Calculated properties

InAl7N8 (Cm, monoclinic), Si at an interstitial site (Si_i), an ordered alloy by DFT-r2SCAN (remark: the guest may have taken a host atom's site) => d_min(Si–N), q = +4 1.74 angstrom